[r2SCAN] La₂FeRuSi₂ [P4̄m2]: magnetization M = 0.00 μB per atom
[r2SCAN] YCuSnS₃ [Pnma], 119Sn Mössbauer resonance: δIS (Sn, rel. to CaSnO₃ or SnO₂) = 3.79 mm/s, Sn quadrupole splitting = 0.55 mm/s, EFG Vzz (Sn) = -6.00 ×10²¹ V/m², asymmetry parameter of the electric field gradient at Sn = 0.83
[r2SCAN] Au2ZnAl [P4mm]: abs. cross section per particle volume (small sphere in water, 400–700 nm) = 12 μm²/μm³, abs. cross section per particle volume (small sphere in water, 700–1350 nm) = 3.7 μm²/μm³
[r2SCAN] YPdIn [P-62m]: EFG Vzz (Y) = 2.27 ×10²¹ V/m², asymmetry parameter of the electric field gradient at Y = 0.51, EFG Vzz (In) = -6.02 ×10²¹ V/m², asymmetry parameter of the electric field gradient at In = 0.42, magnitude of CQ(In) = 112 MHz, highest In NQR frequency = 18.5 MHz
[r2SCAN] CsRh2F7 [C2/c]: avg. Bader vol. (Cs) = 31.0 Å³, avg. Bader vol. (Rh) = 12.2 Å³, avg. Bader vol. (F) = 13.2 Å³
[r2SCAN] Ca₂TiTaN₄ [P2/m]: magnitude of CQ(Ta) = 430 MHz, highest Ta NQR frequency = 92.1 MHz
[HSE06] C18H14F4I2N2S2 [P-1]: calculated Eg^dir = 4.46 eV, calculated electronic band gap Eg with SOC included = 4.43 eV, calculated minimum direct band gap with spin-orbit coupling = 4.47 eV
[r2SCAN] Li₄PtSiO₆ [C2]: Si–O nearest-neighbor distance = 1.80 Å, Pt–O nearest-neighbor distance = 2.01 Å, Li–O nearest-neighbor distance = 2.02 Å
[r2SCAN+U] RbCo(SeO4)2 [P-1]: on-site magnetic moment m_Co = 3.07 Bohr magnetons
[HSE06] Ag₂Mn(BO₃)₂ [R3̄]: calculated bandgap energy = 2.70 eV
[r2SCAN] Cu₃Nb₂O₈ [P1̄]: hole effective mass at 44 degrees from the crystallographic c direction = 4.7 mₑ, effective hole mass along a direction 27 degrees from the crystallographic b axis = 7.7 mₑ, hole mass 43° off the a-axis = 8.4 mₑ
[r2SCAN] TcBe8Al3 [P3m1]: EFG Vzz (Tc) = 5.13 ×10²¹ V/m², asymmetry parameter of the electric field gradient at Tc = 0.00, magnitude of CQ(Tc) = 16.0 MHz, highest Tc NQR frequency = 2.67 MHz